Within ωB97M-V/SMD//B3LYP-D4 with no outer waters and a literature proton hydration energy, the aqueous equilibrium [VOF4(H2O)]⁻ ⇌ [VOF4(OH)]²⁻ + H⁺ (remark: this method missed its lab check; the method's mean absolute error on like measurements is 4.1 log units) is found to have an acid ionization constant (pK_a) at 25 °C of 12.4 and a standard Gibbs free energy of reaction at 25 °C of 70.7 kJ/mol.
Within r2SCAN on HSE06 geometries, N on O's site next to interstitial Cu in alpha-quartz SiO2 in P3221 (charge +2, spin 1, about C1 symmetry, nucleus: Si with 3 O at 1.57 to 1.64 Å and 1 N at 1.77 Å, 1.77 Å from the atom with the most spin, mean of 2 alike) is found to have a N↑ − N↓ in the atom's Voronoi cell of -0.005 electrons.